Calculations on V6Mn5Ge (space group Immm) with r2SCAN meta-GGA yield a V 3d partial density of states at the Fermi level per eV per V atom of 0.93, a Mn 3d partial density of states at the Fermi level per eV per Mn atom of 0.31, a Ge 4s partial density of states at the Fermi level per eV per Ge atom of 0.016 and a Ge 4p partial density of states at the Fermi level per eV per Ge atom of 0.19. With r2SCAN meta-GGA, we obtain for ScRuAs (space group P-62m, hexagonal) a Sc 3d partial density of states at the Fermi level per eV per Sc atom of 0.36, a Ru 4d partial density of states at the Fermi level per eV per Ru atom of 0.42, an As 4s partial density of states at the Fermi level per eV per As atom of 0.012 and an As 4p partial density of states at the Fermi level per eV per As atom of 0.083. With r2SCAN meta-GGA, we obtain for MgMnIr₂ (space group P4/mmm, tetragonal) a Mn 3d partial density of states at the Fermi level per eV per Mn atom of 0.41 and an Ir 5d partial density of states at the Fermi level per eV per Ir atom of 0.47. With r2SCAN meta-GGA, we obtain for PaSc3Tc3 (space group R3m) a Pa 6d partial density of states at the Fermi level per eV per Pa atom of 0.54, a Pa 5f partial density of states at the Fermi level per eV per Pa atom of 0.62, a Sc 3d partial density of states at the Fermi level per eV per Sc atom of 0.56 and a Tc 4d partial density of states at the Fermi level per eV per Tc atom of 0.71. With r2SCAN meta-GGA, we obtain for YMgAu₂Ga₂ (space group P-3m1, trigonal) an Y 4d partial density of states at the Fermi level per eV per Y atom of 0.90, an Au 5d partial density of states at the Fermi level per eV per Au atom of 0.11, a Ga 4s partial density of states at the Fermi level per eV per Ga atom of 0.023 and a Ga 4p partial density of states at the Fermi level per eV per Ga atom of 0.59. Calculations on Ti3Ga2N (space group P4132) with r2SCAN meta-GGA yield a Ti 3d partial density of states at the Fermi level per eV per Ti atom of 1.06, a Ga 4s partial density of states at the Fermi level per eV per Ga atom of 0.017, a Ga 4p partial density of states at the Fermi level per eV per Ga atom of 0.14 and a N 2p partial density of states at the Fermi level per eV per N atom of 0.066. Calculations on La₂Au₃Ga (space group Imm2, orthorhombic) with r2SCAN meta-GGA yield a La 5d partial density of states at the Fermi level per eV per La atom of 0.92, a La 4f partial density of states at the Fermi level per eV per La atom of 0.14, an Au 5d partial density of states at the Fermi level per eV per Au atom of 0.091, a Ga 4s partial density of states at the Fermi level per eV per Ga atom of 0.036 and a Ga 4p partial density of states at the Fermi level per eV per Ga atom of 0.94. Calculations on Sr₆Ag₂Al (space group Fmmm, orthorhombic) with r2SCAN meta-GGA yield a Sr 4d partial density of states at the Fermi level per eV per Sr atom of 0.69, an Ag 4d partial density of states at the Fermi level per eV per Ag atom of 0.028 and an Al 3p partial density of states at the Fermi level per eV per Al atom of 0.67. With r2SCAN meta-GGA, we obtain for Ca6Ir2Au (space group Immm) a Ca 3d partial density of states at the Fermi level per eV per Ca atom of 0.29, an Ir 5d partial density of states at the Fermi level per eV per Ir atom of 0.28 and an Au 5d partial density of states at the Fermi level per eV per Au atom of 0.034. Calculations on Sc₅As₂ (space group C2/c, monoclinic) with r2SCAN meta-GGA yield a Sc 3d partial density of states at the Fermi level per eV per Sc atom of 0.97, an As 4s partial density of states at the Fermi level per eV per As atom of 0.008 and an As 4p partial density of states at the Fermi level per eV per As atom of 0.068. With r2SCAN meta-GGA, we obtain for Sc₇Pt₂Se₂ (space group Imm2, orthorhombic) a Sc 3d partial density of states at the Fermi level per eV per Sc atom of 0.92, a Pt 5d partial density of states at the Fermi level per eV per Pt atom of 0.12 and a Se 4p partial density of states at the Fermi level per eV per Se atom of 0.031. With r2SCAN meta-GGA, we obtain for Mg2Sn5 (space group Pmmn) a Sn 5s partial density of states at the Fermi level per eV per Sn atom of 0.078 and a Sn 5p partial density of states at the Fermi level per eV per Sn atom of 0.43. With r2SCAN meta-GGA, we obtain for YMg3Zn8 (space group P3m1) an Y 4d partial density of states at the Fermi level per eV per Y atom of 1.06 and a Zn 3d partial density of states at the Fermi level per eV per Zn atom of 0.009. Calculations on Y₂NiCu₃ (space group Pmm2, orthorhombic) with r2SCAN meta-GGA yield an Y 4d partial density of states at the Fermi level per eV per Y atom of 0.96, a Ni 3d partial density of states at the Fermi level per eV per Ni atom of 0.46 and a Cu 3d partial density of states at the Fermi level per eV per Cu atom of 0.088. Calculations on BaNiSn (space group P2₁/c, monoclinic) with r2SCAN meta-GGA yield a Ba 5d partial density of states at the Fermi level per eV per Ba atom of 0.22, a Ni 3d partial density of states at the Fermi level per eV per Ni atom of 0.29, a Sn 5s partial density of states at the Fermi level per eV per Sn atom of 0.015 and a Sn 5p partial density of states at the Fermi level per eV per Sn atom of 0.34. Calculations on Ba₂Au₇As (space group P-4m2, tetragonal) with r2SCAN meta-GGA yield a Ba 5d partial density of states at the Fermi level per eV per Ba atom of 0.26, an Au 5d partial density of states at the Fermi level per eV per Au atom of 0.071, an As 4s partial density of states at the Fermi level per eV per As atom of 0.030 and an As 4p partial density of states at the Fermi level per eV per As atom of 0.56. With r2SCAN meta-GGA, we obtain for Ba₂MgAu₃Zn₄ (space group P-4m2, tetragonal) a Ba 5d partial density of states at the Fermi level per eV per Ba atom of 0.78, an Au 5d partial density of states at the Fermi level per eV per Au atom of 0.052 and a Zn 3d partial density of states at the Fermi level per eV per Zn atom of 0.004. Calculations on Sc₆Cu₅ (space group Immm, orthorhombic) with r2SCAN meta-GGA yield a Sc 3d partial density of states at the Fermi level per eV per Sc atom of 0.82 and a Cu 3d partial density of states at the Fermi level per eV per Cu atom of 0.098. Calculations on SrIr₃Al₂ (space group P6/mmm, hexagonal) with r2SCAN meta-GGA yield a Sr 4d partial density of states at the Fermi level per eV per Sr atom of 0.27, an Ir 5d partial density of states at the Fermi level per eV per Ir atom of 0.66 and an Al 3p partial density of states at the Fermi level per eV per Al atom of 0.30. Calculations on ScTi₄Rh₅ (space group P4/mmm, tetragonal) with r2SCAN meta-GGA yield a Sc 3d partial density of states at the Fermi level per eV per Sc atom of 0.43, a Ti 3d partial density of states at the Fermi level per eV per Ti atom of 1.46 and a Rh 4d partial density of states at the Fermi level per eV per Rh atom of 0.63. Calculations on In₂SnSe₄ (space group C2/m, monoclinic) with r2SCAN+rVV10 yield an In 5s partial density of states at the Fermi level per eV per In atom of 0.034, an In 5p partial density of states at the Fermi level per eV per In atom of 0.003, a Sn 5s partial density of states at the Fermi level per eV per Sn atom of 0.020, a Sn 5p partial density of states at the Fermi level per eV per Sn atom of 0.043 and a Se 4p partial density of states at the Fermi level per eV per Se atom of 0.028. Calculations on TaMn₂Ga₅ (space group I4/mmm, tetragonal) with r2SCAN meta-GGA yield a Ta 5d partial density of states at the Fermi level per eV per Ta atom of 0.69, a Mn 3d partial density of states at the Fermi level per eV per Mn atom of 0.61, a Ga 4s partial density of states at the Fermi level per eV per Ga atom of 0.057 and a Ga 4p partial density of states at the Fermi level per eV per Ga atom of 0.16. Calculations on MoPt₂GeSi₂ (space group Pmc2₁, orthorhombic) with r2SCAN meta-GGA yield a Mo 4d partial density of states at the Fermi level per eV per Mo atom of 0.46, a Pt 5d partial density of states at the Fermi level per eV per Pt atom of 0.12, a Ge 4s partial density of states at the Fermi level per eV per Ge atom of 0.014, a Ge 4p partial density of states at the Fermi level per eV per Ge atom of 0.10 and a Si 3p partial density of states at the Fermi level per eV per Si atom of 0.12. With r2SCAN+U, we obtain for Sr2CoFeO6 (space group Cmmm) a Sr 4d partial density of states at the Fermi level per eV per Sr atom of 0.004, a Co 3d partial density of states at the Fermi level per eV per Co atom of 0.12, a Fe 3d partial density of states at the Fermi level per eV per Fe atom of 0.11 and an O 2p partial density of states at the Fermi level per eV per O atom of 0.21. Calculations on Ba2Pt6SbP (space group C2/m) with r2SCAN meta-GGA yield a Ba 5d partial density of states at the Fermi level per eV per Ba atom of 0.26, a Pt 5d partial density of states at the Fermi level per eV per Pt atom of 0.28, a Sb 5s partial density of states at the Fermi level per eV per Sb atom of 0.046, a Sb 5p partial density of states at the Fermi level per eV per Sb atom of 0.38 and a P 3p partial density of states at the Fermi level per eV per P atom of 0.24. With r2SCAN meta-GGA, we obtain for NaIrIn₃ (space group Cmmm, orthorhombic) an Ir 5d partial density of states at the Fermi level per eV per Ir atom of 0.50, an In 5s partial density of states at the Fermi level per eV per In atom of 0.047 and an In 5p partial density of states at the Fermi level per eV per In atom of 0.36. Calculations on Y₄ZnSn₃ (space group Pmm2, orthorhombic) with r2SCAN meta-GGA yield an Y 4d partial density of states at the Fermi level per eV per Y atom of 0.96, a Zn 3d partial density of states at the Fermi level per eV per Zn atom of 0.013, a Sn 5s partial density of states at the Fermi level per eV per Sn atom of 0.007 and a Sn 5p partial density of states at the Fermi level per eV per Sn atom of 0.22. With r2SCAN meta-GGA, we obtain for Hf₂Ir₅Pt (space group Pbam, orthorhombic) a Hf 5d partial density of states at the Fermi level per eV per Hf atom of 0.20, an Ir 5d partial density of states at the Fermi level per eV per Ir atom of 0.52 and a Pt 5d partial density of states at the Fermi level per eV per Pt atom of 0.26. With r2SCAN meta-GGA, we obtain for La8Si5As (space group I-4) a La 5d partial density of states at the Fermi level per eV per La atom of 1.18, a La 4f partial density of states at the Fermi level per eV per La atom of 0.083, a Si 3p partial density of states at the Fermi level per eV per Si atom of 0.12, an As 4s partial density of states at the Fermi level per eV per As atom of 0.010 and an As 4p partial density of states at the Fermi level per eV per As atom of 0.071. With r2SCAN meta-GGA, we obtain for Fe₂IrCu (space group Cmmm, orthorhombic) a Fe 3d partial density of states at the Fermi level per eV per Fe atom of 0.60, an Ir 5d partial density of states at the Fermi level per eV per Ir atom of 0.36 and a Cu 3d partial density of states at the Fermi level per eV per Cu atom of 0.11. With r2SCAN meta-GGA, we obtain for Ba₂Pt₃AgIn₄ (space group P-4m2, tetragonal) a Ba 5d partial density of states at the Fermi level per eV per Ba atom of 0.56, a Pt 5d partial density of states at the Fermi level per eV per Pt atom of 0.25, an Ag 4d partial density of states at the Fermi level per eV per Ag atom of 0.050, an In 5s partial density of states at the Fermi level per eV per In atom of 0.074 and an In 5p partial density of states at the Fermi level per eV per In atom of 0.65. With r2SCAN meta-GGA, we obtain for La₂TiPt₃Ge₄ (space group P-4m2, tetragonal) a La 5d partial density of states at the Fermi level per eV per La atom of 0.44, a La 4f partial density of states at the Fermi level per eV per La atom of 0.073, a Ti 3d partial density of states at the Fermi level per eV per Ti atom of 1.27, a Pt 5d partial density of states at the Fermi level per eV per Pt atom of 0.23, a Ge 4s partial density of states at the Fermi level per eV per Ge atom of 0.031 and a Ge 4p partial density of states at the Fermi level per eV per Ge atom of 0.24.